Simulation summary

| crystal | symmetry | system | method | remark | result |
|---|---|---|---|---|---|
| VCd$_3$ | Pm$\bar{3}$m, no. 221 | -1.5% [110] uniaxial strain, lateral dimensions fixed | AM05 | not the ground state; doubtful: the run may have ended in a false, metastable or unconverged electronic or spin state | electronic density of states near the Fermi level (within about 0.2 eV) 1.125 states/eV per atom; Fermi velocity averaged over the Fermi surface 2.475 10⁵ m/s; spin polarisation near the Fermi level 16.89 %; maximum local spin moment 1.944 μB; strain-induced change in total energy 4.119 meV per atom; uniaxial tensile stress (negative in compression) -1.207 GPa |
| CdCo$_2$AsP | I4mm, no. 107 | - | PBEsol | - | ρ$_{calc}$ 7.940 g/cm³; avg. NN distance r$_{NN}$ 2.363 angstrom; length of lattice vector a 3.951 angstrom; unit cell dimension c 9.009 angstrom; average Cd-site bond length (16 nearest neighbors) 3.012 angstrom |
| AlB$_4$N$_3$As$_2$ | R3m, no. 160 | - | LDA | doubtful: it includes the strain energy of another functional's geometry | enthalpy of formation -0.37 eV/atom |
| GeSnSTe | P4/mmm | at 4 GPa | r2SCAN | - | length of lattice vector a 4.153 angstrom; unit cell dimension c 5.717 angstrom; ρ$_{calc}$ 5.912 g/cm³; avg. NN distance r$_{NN}$ 2.858 angstrom; shortest Sn–X distance (X in the first shell) 2.858 angstrom; maximum distance from Sn to its first-shell neighbors 2.936 angstrom |